Task: estimate the r2SCAN+rVV10 with HSE06 band edges result for BiOI on InSe.
Answer: electron barrier from the lower sheet into the upper -0.767 eV

Task: estimate the r2SCAN+rVV10 with HSE06 band edges result for Fm-3m ThGe(100) on Ia-3 AgSbF6(100) (remark: this method failed a lab check: a barrier's change between two metals on one substrate).
Answer: electron barrier 0.151 eV and hole barrier 3.19 eV

Task: estimate the r2SCAN with HSE06 band edges result for Bi on AlAs(001) (remark: this method failed a lab check: a barrier's change between two contacts on one III–V crystal; this method failed a lab check: a barrier's change between two nitrides or other such compounds on Si or Ge).
Answer: electron barrier 0.529 eV and hole barrier 1.46 eV

Task: estimate the HSE06 + SOC result for a HgCdS (Hg fraction 0.6875)/HgCdS (Hg fraction 0.0625) heterostructure on ZnSe$_{0.5625}$Te$_{0.4375}$(001).
Answer: electron barrier from the first layer into the second 0.721 eV, hole barrier from the first layer into the second 0.444 eV, calculated first layer's gap 0.802 eV and calculated second layer's gap 1.97 eV